* O interstitial in 1:4:1 (In:Ga:Zn) amorphous In-Ga-Zn oxide, at a site where it relaxes in charge state 0 to a peroxide ion, with O–Ga bonds of 1.95 and 2.09 Å on one O and 1.92 and 1.96 Å on the other: HSE06 hybrid DFT (remark: a learned potential made the glass; not checked against measurements, and a related check on crystals missed; the RPA puts such levels lower in energy; one site in one model) (2-/0) level's depth below the conduction band minimum 1.50 eV
* O interstitial in 1:2:1 (In:Ga:Zn) amorphous In-Ga-Zn oxide, site of a peroxide dumbbell at defect charge 0, one O lying 1.87 Å from Ga and 2.22 Å from Zn, its partner 1.96 Å from Zn and 2.15 Å from In: r2SCAN meta-GGA (remark: a learned potential made the glass; not checked against measurements, and a related check on crystals missed; a single hole may be bound too weakly; one site in one model) (1-/0) level's depth below the conduction band minimum 0.56 eV, (2-/1-) level's depth below the conduction band minimum 1.10 eV, (1-/0) level relative to the valence band maximum 1.11 eV, (2-/1-) level relative to the valence band maximum 0.58 eV
* oxygen interstitial defect in a-In-Ga-O, In/Ga = 1/1, at a site where it rests at charge 0 as a peroxide ion, with O bonded to Ga at 1.92 Å, Ga at 2.08 Å, In at 2.56 Å, and O bonded to Ga at 2.07 Å, In at 2.12 Å: HSE06 hybrid DFT (remark: a learned potential made the glass; not checked against measurements, and a related check on crystals missed; the RPA puts such levels lower in energy; one site in one model) (2-/0) level's depth below the conduction band minimum 0.71 eV
* oxygen interstitial defect in a-Ga-Zn-O, Ga/Zn = 1/5, site-averaged: HSE06 (relaxed in HSE06) (remark: a learned potential made the glass; not checked against measurements, and a related check on crystals missed; the RPA puts such levels lower in energy) (2-/0) level's depth below the conduction band minimum 1.14 eV
* O interstitial in 5:1:6 (In:Ga:Zn) amorphous In-Ga-Zn oxide, at a site where it rests at charge 0 as a peroxide ion, with O bonded to In at 2.17 Å, Zn at 2.21 Å, In at 2.55 Å, and O bonded to In at 2.13 Å, In at 2.38 Å, In at 2.41 Å: DD-PBE0 (remark: a learned potential made the glass; not checked against measurements, and a related check on crystals missed; a single hole may be bound too weakly; one site in one model) (1-/0) level's depth below the conduction band minimum 0.41 eV, (2-/1-) level's depth below the conduction band minimum 1.24 eV, (1-/0) level relative to the valence band maximum 2.41 eV, (2-/1-) level relative to the valence band maximum 1.58 eV
* nitrogen incorporated in place of oxygen in an amorphous InGaZnO4 network quenched at 270 kelvin per picosecond, former O site (originally 2 × Zn at 2.00/2.00 Å, 1 × In at 2.09 Å, 1 × Ga at 2.26 Å): HSE06 hybrid DFT (remark: a learned potential made the glass; not checked against measurements, and a related check on crystals missed; a single hole may be bound too weakly; one site in one model; includes a lasting rearrangement of the glass) (0/1+) level's depth below the conduction band minimum 0.39 eV, (0/1+) level relative to the valence band maximum 1.89 eV
* O interstitial in 3:2:1 (In:Ga:Zn) amorphous In-Ga-Zn oxide, at a site where it rests at charge 0 as a peroxide ion, with O bonded to Ga at 1.89 Å, Ga at 2.06 Å, and O bonded to Ga at 2.08 Å, In at 2.15 Å, In at 2.34 Å: HISS (remark: a learned potential made the glass; not checked against measurements, and a related check on crystals missed; a single hole may be bound too weakly; one site in one model) (1-/0) level's depth below the conduction band minimum 0.82 eV, (2-/1-) level's depth below the conduction band minimum 1.44 eV, (1-/0) level relative to the valence band maximum 2.67 eV, (2-/1-) level relative to the valence band maximum 2.05 eV
* Cl on O's site in amorphous In-Ga-Zn oxide (In:Ga:Zn = 4:2:3), at an O site originally bonded to Ga at 1.89 Å, Ga at 1.92 Å, In at 2.29 Å, In at 2.30 Å: HSE06 hybrid DFT (remark: a learned potential made the glass; not checked against measurements; one site in one model; includes a lasting rearrangement of the glass) (1-/1+) level's depth below the conduction band minimum -1.12 eV
* oxygen interstitial defect in a-Ga-Zn-O, Ga/Zn = 1/1, at a site where it rests at charge 0 as a peroxide ion, with O bonded to Zn at 2.02 Å, Ga at 2.04 Å, Zn at 2.25 Å, and O bonded to Zn at 1.99 Å, Zn at 2.02 Å: r2SCAN meta-GGA (remark: a learned potential made the glass; not checked against measurements, and a related check on crystals missed; the RPA puts such levels lower in energy; one site in one model) (2-/0) level's depth below the conduction band minimum 1.22 eV
* Cl on O's site in amorphous In-Zn oxide (In:Zn = 1:1), at an O site originally bonded to Zn at 1.95 Å, In at 2.05 Å, In at 2.11 Å: HSE06 hybrid DFT (remark: a learned potential made the glass; not checked against measurements; one site in one model; includes a lasting rearrangement of the glass) (1-/1+) level's depth below the conduction band minimum -1.14 eV
* oxygen vacancy in amorphous mixed Ga–Zn oxide, metal ratio Ga:Zn = 1:2, structure 6, 156 atoms per cell: HSE06 (relaxed in HSE06) (remark: a learned potential made the glass; not checked against measurements; the RPA puts such levels lower in energy; corrected for the glass's own relaxation) E_CBM − ε(+2/0), each charge state in its own ground-state site 0.41 eV
* N on O's site in amorphous In-Ga-Zn oxide (In:Ga:Zn = 1:1:4), mean over sites: HSE06 hybrid DFT (remark: a learned potential made the glass; not checked against measurements, and a related check on crystals missed; the RPA puts such levels lower in energy) (1-/1+) level's depth below the conduction band minimum 0.80 eV